Calculated properties

Within PET-OMAD-S (machine-learned potential), Ca2Au5Al2 (P4/mmm, tetragonal) is found to have a bulk modulus of 81 GPa.

Within SG4, CsCl-type RhIn (Pm-3m) (-1.5% biaxial strain in the (001) plane) is found to have a density of states within about 0.2 eV of the Fermi level of 0.393 states/eV per atom, a mean Fermi velocity of 5.246 10⁵ m/s and a mean in-plane stress, positive in tension of 0.768 GPa.